[r2SCAN+rVV10] Pd2GeSi (space group P21, monoclinic), (100) surface, 9.8 Å thick: work function Φ = 4.65 eV
[HSE06+D3(BJ)] Hf2NbSnS8 (space group P2/m, monoclinic), free-standing 2D crystal, 2 layers thick (remark: doubtful): work function Φ = 5.56 eV
[HISS] monoclinic Pt3Si, (110) surface, 9.1 Å thick: work function Φ = 5.51 eV
[HSE06 hybrid DFT] TiNb2Mo3 (space group Cmm2, orthorhombic), (010) surface, 4.5 Å thick: work function Φ = 4.60 eV
[HSE06 hybrid DFT] FeIr3Ga2 (space group P4/mmm, tetragonal), (101) surface, 5.7 Å thick: work function Φ = 4.51 eV
[WC] TaPt2, (001) thin film, ca. 10 Å thick, outermost platinum exchanged for nickel: work function Φ = 4.24 eV
[HSE06 hybrid DFT] Pd6Au5Ag (space group P2/m), (001) surface, 6.9 Å film: work function Φ = 5.29 eV
[DFT (PBEsol)] Hf3RuZn2 (space group P4/mmm, tetragonal), (110) surface, 9.1 Å thick: work function Φ = 4.31 eV
[HSE06 hybrid DFT] CaZnSn, (001) thin film, ~8 Å thick, indexed on the ordered crystal's axes, outermost Ca replaced by Cd: work function Φ = 3.83 eV
[vdW-DF-cx] NiAgCu2 (space group R3m, rhombohedral), (11-20) surface, 6.6 Å thick: work function Φ = 4.32 eV
[HSE06 hybrid DFT] LaPdIn2 (space group Cmcm), (001) surface, 11.2 Å film: work function Φ = 3.81 eV
[DFT (PBEsol)] Y3CoTe (space group P21/m, monoclinic), (110) surface, 10.4 Å thick: work function Φ = 3.24 eV
[SCAN+rVV10] MnCr2O8, neutral manganese antisite on the chromium site in a sheet, 33 atoms per supercell (remark: doubtful: the run may have ended in a false, metastable or unconverged electronic or spin state): work function Φ = 7.81 eV
[r2SCAN meta-GGA] Ti5Te4 (space group I4/m, tetragonal), (101) surface, 13.8 Å thick: work function Φ = 3.66 eV
[DFT (PBEsol)] Ca2Ru3O8 (space group C2/m, monoclinic), (110) surface, 9.9 Å thick (remark: doubtful): work function Φ = 4.39 eV
[HSE06 hybrid DFT] CrAl3 (space group P63/mmc, hexagonal), (0001) surface, 4.5 Å thick (remark: doubtful): work function Φ = 4.19 eV